Bi3Sr5F (I4/mcm, No. 140) | r²SCAN+rVV10 shifted to the HSE06 gap | long-wavelength index of refraction: 3.25 | high-frequency dielectric constant ε_∞: 10.6 | n at 589 nm: 3.88 | Δn(λ → ∞): 0.169 | birefringence Δn at 589 nm: 0.186 | direct absorption onset at α = 1 μm⁻¹: 0.78 eV
Al3Pt12Mo (P4/mmm, No. 123) | DFT (r2SCAN) | Mo-4d N(E_F) per eV per Mo atom: 1.01 | Pt-5d N(E_F) per eV per Pt atom: 0.56 | Al-3p N(E_F) per eV per Al atom: 0.072
Fe2Ni3Ir (P21/m) | DFT (r2SCAN) | DOS at the Fermi level: 0.48 per eV per atom
BiAu2Sr2P (P-6m2, No. 187) | r²SCAN+rVV10 | formation energy from the elements: -0.9 eV atom⁻¹
CuCoHfS4 (Imma) | DFT (r2SCAN) | average QTAIM charge of Cu: 0.61 e | average QTAIM charge of Co: 0.85 e | average QTAIM charge of Hf: 2.23 e | average QTAIM charge of S: -0.92 e
InZn2Cu (P2_1/m, No. 11) | DFT (r2SCAN) | interband part of Im ε(ω) at a photon energy of 0.5 eV: 111 | interband part of Im ε(ω) at a photon energy of 0.75 eV: 92 | interband part of Im ε(ω) at a photon energy of 1 eV: 59 | interband part of Im ε(ω) at a photon energy of 1.25 eV: 55 | interband part of Im ε(ω) at a photon energy of 1.5 eV: 39 | interband part of Im ε(ω) at a photon energy of 2 eV: 29
dinickel germanide (Ni2Ge) (P2_1/m, No. 11) | DFT (r2SCAN) | DOS at the Fermi level: 0.35 per eV per atom
Fr3TeSe (P-6, No. 174) | r²SCAN+rVV10 | formation energy from the elements: -1.2 eV atom⁻¹
Pd8V2Sb (C2/m, No. 12) | DFT (r2SCAN) | 3d orbital population per V atom (occupied states): 3.7 | E_F-referenced center of mass of the occupied V 3d partial DOS: -1.82 eV | 4d orbital population per Pd atom (occupied states): 9.3 | E_F-referenced center of mass of the occupied Pd 4d partial DOS: -3.11 eV | 5s orbital population per Sb atom (occupied states): 1.6 | E_F-referenced center of mass of the occupied Sb 5s partial DOS: -10.10 eV
Al4CoY (Cmcm, No. 63) | DFT (r2SCAN) | unscreened free-electron (Drude) plasma energy: 4.23 eV | smallest eigenvalue of the unscreened plasma frequency tensor: 2.55 eV | lowest plasmon energy ħω_pl: 15.78 eV | solar absorptance of an opaque sample: 41 % | fraction of daylight transmitted by a 10-nm-thick film: 20 % | hyperbolic window width: 0.00 eV
AuCuRb2S2 (C2/m, No. 12) | r²SCAN+rVV10 | 3p orbital population per S atom (occupied states): 5.0 | barycentre of the filled part of the S 3p band referenced to the valence band edge E_v: -2.82 eV
MnNaBrCl2 (Cmcm, No. 63) | r²SCAN+U | magnetic moment per atom: 0.0 Bohr magnetons per atom
Ti3FeSr6O14 (P4mm, No. 99) | hybrid DFT (HSE06) | computed energy gap for one spin direction: 2.26 eV
AuAg7 (Fm-3m, No. 225) | DFT (r2SCAN) | ħω_p: 8.82 eV | root-mean-square Fermi velocity: 14.1 ×10⁵ m/s | λ × ρ_0: 9.15 ×10⁻¹⁶ Ω m²
K2CoPt2O6 (C2/m) | r²SCAN+U | electron DOS mass m_de: 3.3 m0 | effective conduction band density of states (300 K): 1.5e+20 cm⁻³ | CB1–CB2 separation within the CBM spin channel: 0.48 eV | E_CBM(opposite spin) − E_CBM: 0.00 eV | valence-band hole effective mass: 9.0 m0 | hole density-of-states effective mass: 8.1 m0
ScCoSr2AsO3 (P4/nmm, No. 129) | DFT (r2SCAN) | bulk modulus B: 101 GPa